formula, space group, system, functional, remark, result
Cs2 Ni1 O2, "I4/mmm, tetragonal", -, DFT (PBE), -, largest atomic spin magnetic moment 1.119 Bohr magnetons
As1 P1 Ta1, "C2/m, monoclinic", "(010) face, slab thickness = 8.3 Å", DFT (PBEsol), -, specific surface energy 2.03 J m⁻²
ordered PtGe0.5Si0.5, "Pmma, orthorhombic", "(100) face, slab thickness = 7.5 Å", DFT (PBE), -, mean NN distance 2.471 Å; slab thickness between the outermost nuclei 5.300 Å; minimum atomic pair distance r_min 2.464 Å
4Hb-TaSe2, P63/mmc, "sheet, 4 layers", PBE+D3(BJ), -, mean NN distance 2.594 Å; geometric thickness (center to center of the outermost atoms) 21.77 Å; mean interlayer d-spacing 6.135 Å
CuAl3, P-3m1, "(10-10) surface, 7.2 Å film", PBE+D3(BJ), doubtful: it includes the strain energy of another functional's geometry, specific surface energy 1.11 J m⁻²
ferrite (elemental iron), -, "Co substitutional, 1 out of 32", DFT (PBE), -, unit cell dimension a 2.833 Å; mean distance between the dopant and its 8 nearest neighbours 2.450 Å; ΔV/V (per-atom volumes) 0.342 %
ordered Sc0.5Al0.5N, "R-3m, rhombohedral", "(10-10) face, slab thickness = 3.5 Å", DFT (PBEsol), -, mean NN distance 1.945 Å; slab thickness between the outermost nuclei 2.308 Å; minimum atomic pair distance r_min 1.877 Å
monoclinic copper difluoride, "P21/c, monoclinic", "(001) face, slab thickness = 9.4 Å", RPBE, doubtful: it includes the strain energy of another functional's geometry, specific surface energy 0.33 J m⁻²